Simulation summary

rev-vdW-DF2//r²SCAN+rVV10 predicts that the reaction AlI2* + F* + SiI4(g) → AlI3* + SiFI3(g) at a top Al atom (originally bonded to 5 F) on amorphous AlF3 (1.39 nm² cell) (remark: not checked against measurements; a state may be metastable; one site of one small amorphous model) has a reaction energy of the ligand uptake step of 0.88 eV.
RPBE//r²SCAN+rVV10 gives the reaction Al* + F* + Sn(acac)2(g) → Al(acac)* + SnF(acac)(g) at a top Al atom (originally bonded to 3 O and 3 F) on fluorinated α-Al2O3(0001), with 15.3 F per nm² (1.37 nm² cell) (remark: not checked against measurements) a reaction energy of the ligand uptake step of 1.86 eV.
rev-vdW-DF2//r²SCAN+rVV10 gives the reaction Hf* + F* + HCl(g) → HfCl* + HF(g) at a top Hf atom (originally bonded to 5 F and 1 O) on F-covered amorphous HfO<sub>2</sub> (6.7 F atoms/nm²) (1.19 nm² surface cell) (remark: not checked against measurements; one patch of a glass that a learned potential made; the surface is metastable, as it has a lower form) a reaction energy of the ligand uptake step of 0.25 eV.
r²SCAN+rVV10 gives the reaction Hf(CH3)2* + F* + CH4(g) → Hf(CH3)3* + HF(g) at a top Hf atom (originally bonded to 6 F) on amorphous HfF<sub>4</sub> (a-HfF<sub>4</sub>) (1.39 nm² surface cell) (remark: not checked against measurements; one site of one small amorphous model) a reaction energy of the ligand uptake step of 2.89 eV.